Calculated properties

Crystal & Symmetry & Case & Theory & Remark & Result \\
\hline
amorphous SiO2 with 4.1 OH/nm² & - & band of the symmetric C-H stretch of CH2 bonded to two C (2 modes per cell) at the reacting site after the step O-H* + SiMe3(NC4H8) → O-SiMe2(NC4H8)* + CH4, supercell cross-section 1.5 nm² & rev-vdW-DF2 & such values missed their lab check in r2SCAN+rVV10; one small patch, and a learned potential made the glass; the product may have lower forms & intensity-weighted average harmonic wavenumber 2950 1/cm \\
bare Ir(111) & - & band of the rock of CH3 bonded to C (mixed with the twist of CH2 bonded to C and Ir; the lower in wavenumber of 2 such; 2 modes per cell) at the reacting site before the step Et* + H* → C2H6 (earlier: C2H6 dissociates at a bond to H), 1.0 nm² cell & rev-vdW-DF2 & such values missed their lab check in r2SCAN+rVV10 & intensity-weighted average harmonic wavenumber 917 1/cm \\
bare Mo(110) & - & gain peak (mostly the symmetric C-H stretch of CH3 bonded to In) in the infrared difference spectrum (after less before, reacting groups only, field normal to the surface, 20 cm-1 line width) of the step InMe3 → InMe2* + Me*, 1.1 nm² cell & r2SCAN+rVV10 & such values missed their lab check in r2SCAN+rVV10; the product may have lower forms & harmonic vibrational frequency 3029 1/cm \\
clean Si(001)-2×1 & - & band of the Si-Ge stretch of GeH3 bonded to Si (mixed with the motion of the slab's own bonds; one mode per cell) at the reacting site after the step GeH4(g) → GeH3* + H* (at the two atoms of one dimer (bare Si and bare Si)), 2.4 nm² cell & DFT-PBEsol & the product may have lower forms & harmonic vibrational frequency 406 1/cm \\
zinc-blende GaAs & F-43m & Cu on Ga's site next to N on As's site, charge -2, C3v symmetry, local vibrational mode: the highest of 2, 2-fold degenerate & DFT (r2SCAN) & - & harmonic frequency 527 1/cm; harmonic wavenumber for a supercell of 64 lattice sites with single-k-point sampling 526 1/cm; harmonic LVM frequency (defect nitrogen as ¹⁵N instead of ¹⁴N) 510 1/cm \\
bare Ru(0001) & - & band of the C-H stretch of CH3 bonded to N (the lower in wavenumber of 2 such; 2 modes per cell) at the reacting site before the step SiMe3* → SiMe2* + Me* (earlier: SiMe3(NMe2) dissociates at its bond to NMe2), 1.0 nm² cell & DFT-PBEsol & such values missed their lab check in r2SCAN+rVV10 & intensity-weighted average harmonic wavenumber 2668 1/cm \\
AlN(10-10), with one OH on each top Al and one H on each top N & - & band of the O-H stretch of hydrogen-bonded OH bonded to Al (one mode per cell) at the reacting site after the step O-H* + SiMe3(NMe2) → O-SiMe3* + HNMe2, 0.9 nm² cell & rev-vdW-DF2 & the product may have lower forms & harmonic vibrational frequency 3542 1/cm \\
bare GaN(10-10) & - & band of the umbrella of CH3 bonded to N (mixed with the antisymmetric deformation of CH3 bonded to N; antisymmetric deformation of CH3 bonded to Si; the higher in wavenumber of 2 such; one mode per cell) at the reacting site after the step SiMe3(NMe2) → SiMe3* + NMe2*, supercell cross-section 1.0 nm² & DFT-PBEsol & the product may have lower forms & harmonic vibrational frequency 1379 1/cm \\
corundum (Al2O3) & - & O-site C adjacent to Al-site Si (C_O–Si_Al), charge +1, C1 symmetry, local vibrational mode: the only one, shared by the defect's C and Si & RPBE at r2SCAN's lattice & its lab check passed, but had no case like this & harmonic frequency 945 1/cm \\
cubic diamond (C) & - & interstitial C (C_i), charge -2, Cs symmetry, local vibrational mode: the 2nd highest of 3 found about its light atoms & PBEsol at r2SCAN's lattice & the structure may be metastable in r2SCAN & harmonic frequency 1574 1/cm \\
amorphous InGaZnO4 with 6.9 OH/nm² & - & band of the bend of OH bonded to Ga (the higher in wavenumber of 2 such; one mode per cell) at the reacting site before the step O-HfCl3* + H2O → O-HfCl2(OH)* + HCl (earlier: HfCl4 binds at O-H and loses Cl as HCl), supercell cross-section 1.2 nm² & r2SCAN+rVV10 & such values missed their lab check in r2SCAN+rVV10; one small patch, and a learned potential made the glass; other bonds also changed, which the equation doesn't show & harmonic vibrational frequency 1007 1/cm; harmonic vibrational frequency upon H-to-D isotopic substitution 741 1/cm \\
amorphous HfO2 with 6.7 OH per nm² & - & band of the Si-O stretch of O bonded to Hf and Si (one mode per cell) at the reacting site after the step O-H* + SiMe3(NMe2) → O-SiMe3* + HNMe2, 1.2 nm² cell & DFT-PBEsol & such values missed their lab check in r2SCAN+rVV10; one small patch, and a learned potential made the glass; the product may have lower forms & harmonic vibrational frequency 953 1/cm \\
(0001) surface of β-Si3N4 bearing 6.0 NH2 and 6.0 NH per square nanometer & - & band of the Si-N stretch of NH2 bonded to Si (mixed with the motion of the slab's own bonds; the lower in wavenumber of 2 such; one mode per cell) at the reacting site after the step N-H* + Hf(NMe2)4 → N-Hf(NMe2)3* + HNMe2, supercell cross-section 1.5 nm² & rev-vdW-DF2 & such values missed their lab check in r2SCAN+rVV10; the product may have lower forms; less sure, as it couples to atoms that were held & harmonic vibrational frequency 785 1/cm \\
HfZrO4 & Pc, #7 & O-site N adjacent to Zr-site Y (N_O–Y_Zr), polar orthorhombic phase, Hf and Zr in alternate (001) planes, charge +1, at a 3-fold site of O, C1 symmetry, local vibrational mode: the only one, mainly a stretch of O-N & PBEsol at r2SCAN's lattice & its lab check passed, but had no case like this & harmonic frequency 1068 1/cm \\
4H-SiC & - & Si-site B adjacent to a C-on-Si antisite (B_Si–C_Si), 4H polytype, charge 0, C1 symmetry, local vibrational mode: the highest of 5 found about its light atoms, mostly of atoms other than the defect's C and B, in a phonon gap & PBEsol at r2SCAN's lattice & its lab check passed, but had no case like this; further local modes may be missing & harmonic frequency 718 1/cm \\
rhombohedral LaAlO3 & - & vacancy on the Al sublattice adjacent to a H interstitial defect (V_Al–H_i), charge -2, C1 symmetry, local vibrational mode: the only one, mainly a stretch of O-H & PBEsol at r2SCAN's lattice & the structure changed as it relaxed & harmonic frequency 3277 1/cm \\
2H-MoS2 & P63/mmc & Cl on S's site next to N on S's site, 2H polytype, at the measured lattice, charge 0, C3v symmetry, local vibrational mode: the highest of 3, 2-fold degenerate & DFT (r2SCAN) & - & harmonic frequency 590 1/cm; harmonic vibrational frequency ω calculated with the smaller number of displacements used for comparing DFT functionals 592 1/cm; harmonic LVM frequency (defect nitrogen as ¹⁵N instead of ¹⁴N) 571 1/cm \\
anatase TiO2 & I4_1/amd, #141 & Ti-site Al adjacent to O-site N (Al_Ti–N_O), charge +4, C1 symmetry, local vibrational mode: the 3rd highest of 4 & PBEsol at r2SCAN's lattice & its lab check passed, but had no case like this; the structure may be metastable in r2SCAN; may lie within the host's longitudinal optical band & harmonic frequency 898 1/cm \\